DFT results

Q: What does ωB97X-D3(BJ) give for the gas-phase protolysis Ru(C2H5)Cp(CO)2 + HBr → RuCpBr(CO)2 + C2H6?
A: The ΔS$_{TS}$ (298 K, 1 bar, singlet, step 2 of 2, vs. separated reactants) is -135.5 J/(mol K) and the ZPE(TS) − ΣZPE(separated reactants) for step 2 of 2 on the singlet path is 10.9 kJ/mol.